Simulation summary

HSE06 ΔSCF on r2SCAN+rVV10 geometries run on hydroxylated monoclinic ZrO2(-111), with 4.5 bridging OH per nm², surface Zr atom (bonded to 6 O, and to O of the adsorbate; 1.8 Å below the adsorbate-free surface's top heavy atom) beside the adsorbed product of the step OH* + MeSO3H → O3SMe* + H2O, coverage 0.75 per nm² (remark: its lab check passed, but had no case like this; the product may have lower forms; less sure for a transition metal in a compound) finished: core-level Zr 3d5/2 binding-energy shift (relative to the substrate's own line) = 0.25 eV